DFT results

We ran DFT (r2SCAN) on Li8HgGa2 in R-3m and found that its imaginary part of the interband dielectric function at 3 eV is 3.9 and its imaginary part of the interband dielectric function at 5 eV is 3.5. When monoclinic FeRh6Ga in C2/m is calculated with DFT (r2SCAN), the per-atom electron population of the occupied Ga(4p) states is 2.2 and the DOS-weighted average of E − EF over occupied Ga 4p states is -4.13 eV. When orthorhombic Nb2Ni3Se8 in Pbam is calculated with DFT (r2SCAN), the first-order pressure coefficient of the electronic gap is -68.2 meV/GPa, the computed volumetric deformation potential of the energy gap is 1.84 eV, the computed derivative of the smallest direct gap with respect to ln V is 0.64 eV and the bulk modulus is 26.9 GPa. We ran r2SCAN shifted to the HSE06 gap on trigonal Ra3CaAm2O9 in P-3m1 and found that its long-wavelength limit of the optical refractive index n∞ is 2.13, its high-frequency dielectric constant is 4.54, its optical constant n at 589 nm is 2.21, its Δn (long-wavelength limit) is 0.001, its birefringence (λ = 589 nm) is 0.005 and its Abbe number (νd) is 17. We ran DFT (r2SCAN) on monoclinic Zn4CrSe5 in Cm and found that its average partial charge on zinc by Bader partitioning is 0.83 e, its average partial charge on chromium by Bader partitioning is 1.08 e and its average partial charge on selenium by Bader partitioning is -0.88 e. When monoclinic CdHCl in P21/c is calculated with DFT (r2SCAN), the hole effective mass along the b axis is 0.57 m₀, the valence-band hole effective mass at an angle of 3° to a is 1.5 m₀ and the effective mass of holes at 3° to the ab-plane normal is 1.7 m₀. When monoclinic Rb2Pu2SnSe6 in C2/m is calculated with r2SCAN+rVV10, the shortest Sn–Se bond length is 2.72 angstrom, the shortest Pu–Se bond length is 2.91 angstrom and the shortest Rb–Se bond length is 3.43 angstrom. When Ti2FeRh2CuAl2 in P-4m2 is calculated with DFT (r2SCAN), the mean Fe spin moment together with the spin it induces in its surroundings is 0.96 μ_B. We ran DFT (r2SCAN) on tetragonal Zn2In2Bi in P4/mbm and found that its electric field gradient (EFG) Vzz at zinc nuclei is -2.86 ×10²¹ V/m², its quadrupole asymmetry parameter for zinc is 0.27, its abs(CQ) for Zn is 8.45 MHz, its frequency of the uppermost Zn NQR line is 2.50 MHz, its electric field gradient (EFG) Vzz at indium nuclei is 7.39 ×10²¹ V/m² and its quadrupole asymmetry parameter for indium is 0.31. When tetragonal HfPt5Si in P4/mmm is calculated with DFT (r2SCAN), the rigidity modulus is 92.9 GPa, the Young's modulus of elasticity is 247 GPa, the Poisson coefficient is 0.33, the crystal density is 17.7 g/cm3, the bulk modulus is 241 GPa and the universal elastic anisotropy (AU) is 0.36. We ran r2SCAN+rVV10 on monoclinic CsTlSnSe2 in C2/m and found that its electron effective mass along [010] is 0.18 m₀, its me* at 8° from c is 0.35 m₀ and its conduction-band effective mass 8° off the bc-plane normal is 1.7 m₀. When orthorhombic ordered Sn0.5Ge0.5S in Pmc21 is calculated with hybrid DFT (HSE06), the computed bandgap energy is 1.30 eV.